Simulation summary

According to r²SCAN ΔSCF on r²SCAN+rVV10 geometries, a C atom (bonded to 3 C and Ru; one of 2 alike) of intact adsorbed Ru(EtCp)2 on Ru(0001), with a quarter layer of O in hcp hollows (2×2) (coverage 0.99 per nm²) (remark: not checked against measurements) has an initial-state part of the C 1s shift (relative to C bonded to 3 C and Ru in gaseous Ru(EtCp)2, after adding the adsorbate-free surface's work function) of 1.40 eV.
At the r²SCAN ΔSCF on r²SCAN+rVV10 geometries level, a C atom (bonded to 3 H and N; one of 6 alike) of intact adsorbed HfCp(NMe2)3 on bare TiN(100) (coverage 0.86 per nm²) (remark: not checked against measurements) shows an initial-state part of the C 1s shift (relative to C bonded to 3 H and N in gaseous HfCp(NMe2)3, after adding the adsorbate-free surface's work function) of 0.39 eV.